Computed values

| compound | symmetry | system | functional | remark | result |
|---|---|---|---|---|---|
| a-Y2Si2O7 | - | one H2 molecule, at one cell's bottleneck, in a ring of 3 Y, 1 Si and 4 O atoms, centred 1.6 Å from the nearest atom of the undisturbed glass, closest contact H to O 1.75 Å | r2SCAN+rVV10 | not checked against measurements; a learned potential made the glass; a lower path may be missing | permeation barrier (highest point on the lowest-barrier path through the glass, relative to the free gas) 1.42 eV; activation energy for diffusion, from the most stable site to the top of the easiest path through the glass 1.64 eV; ZPE correction to the permeation barrier 0.16 eV |
| InGaZnO4 | No. 10 | Mg–W complex (Mg_Zn–W_In), Ga and Zn ordered in rows, charge +1, spin 1, on the In site with 6 O at a mean 2.19 Å, about C1 symmetry, nucleus: Zn with 4 O at 1.96 to 2.04 Å, 3.55 Å from the atom with the most spin | PBEsol on HSE06 geometries | sensitive to the k-mesh; the isotropic part lacks core polarization | ⁶⁷Zn Fermi contact parameter a 2.70 MHz; axial component (A∥ − A_iso)/2 of the ⁶⁷Zn hyperfine tensor 0.16 MHz |
| gaseous GeH(OMe)3 | - | name: trimethoxygermane | binary-encounter-Bethe (BEB) theory on G0W0 levels//ωB97X-D3(BJ) | not checked against measurements | electron-impact total ionization cross section (TICS) at 100 eV 17.4 Å²; electron-impact total ionization cross section (TICS) at 200 eV 14.2 Å²; electron-impact total ionization cross section (TICS) at 500 eV 8.53 Å²; electron-impact total ionization cross section (TICS) at 1000 eV 5.21 Å² |
| zinc-blende GaSb | No. 216 | gallium–antimony divacancy (V_Ga–V_Sb), defect charge of 0 | DFT-r2SCAN | such values missed their lab check, which had only other elements; one k-point can split like atoms by about 0.3 eV | initial-state Sb 3d core-level shift (CLS) in binding energy vs. pristine bulk, mean over 3 atoms 3.0 Å from the defect centre -0.59 eV; initial-state Ga 2p core-level shift (CLS) in binding energy vs. pristine bulk, mean over 2 atoms 3.8 Å from the defect centre 0.66 eV; initial-state ΔBE(Ga 2p) vs. defect-free crystal (single atom at r = 3.9 Å from defect center) 0.71 eV; initial-state Ga 2p core-level shift (CLS) in binding energy vs. pristine bulk, mean over 6 atoms 4.5 Å from the defect centre -0.17 eV; initial-state Ga 2p core-level shift (CLS) in binding energy vs. pristine bulk, mean over 3 atoms 5.3 Å from the defect centre -0.23 eV; initial-state Sb 3d core-level shift (CLS) in binding energy vs. pristine bulk, mean over 2 atoms 5.5 Å from the defect centre 0.25 eV |
| hexagonal La2O3 | - | Si–H complex (Si_La–H_i), +1 charge state, S = 1/2, symmetry close to C1 | r2SCAN on HSE06 geometries | this charge is never the stable one; probably depends on the cell's size | summed spin population Σρ(H) 0.00 electrons; summed spin population Σρ(La) 0.57 electrons; summed spin population Σρ(O) 0.42 electrons; summed spin population Σρ(Si) 0.00 electrons |
| an extra W atom in amorphous Ta3N5 | - | charge +3, Fermi level at mid-gap, mean over cells' lowest sites | r2SCAN+rVV10 on r2SCAN geometries | not checked against measurements; a learned potential made the glass; charge or spin leaves the guest in some cells; the glass settled further in some cells; an electronic state is unsure | formation energy in the W-rich limit (bulk W reference) -3.17 eV; solution energy relative to a free W atom -11.53 eV |
| wurtzite Zn0.67Mg0.33O with 4.17% of the anions replaced by Se | - | σ = 0, single SQS configuration, Zn32Mg16O46Se2 | r2SCAN+rVV10 | - | ρ 4.850 g cm⁻³; effective frequency of polar phonons polarised perpendicular to c 429 cm-1; effective polar phonon frequency for E ∥ c 392 cm-1 |
| amorphous In2O3 | - | In atom (with a share of the trapped electrons; neighbours O at 2.14, 2.22, 2.22 and 2.29 Å; nearest metal In at 3.04 Å; 1.91 Å from the defect) at an O vacancy (charge 0; the missing O was bonded to 4 In; nearest metals In at 1.9 Å, In at 2.0 Å, In at 2.4 Å, In at 2.5 Å and In at 3.6 Å) | LAK on r2SCAN geometries | such values missed their lab check, which had only other elements; a learned potential made the glass; it may ionize in a larger cell | C_Q(¹¹⁵In) -270 MHz; EFG tensor asymmetry 0.59 |